Crystal, System, Theory, Remark, Result
sapphire (alumina), "defect pair of a F substitutional on O and an interstitial H atom, charge +1, spin 1/2, about C1 symmetry, nucleus: Al with 5 O at 1.86 to 1.95 Å, 1 H at 1.93 Å and 1 F at 2.03 Å, 1.93 Å from the atom with the most spin", PBEsol on HSE06 geometries, this charge is never the stable one, quadrupole coupling eQVzz/h of ²⁷Al 6.73 MHz; net spin on the atom (in its Voronoi cell) 0.012 electrons
gaseous S(OMe)2, name: dimethoxosulfur, ωB97X-D3(BJ), -, S-O distance (center to ligand) 1.629 Å; O-S-O angle 103 degrees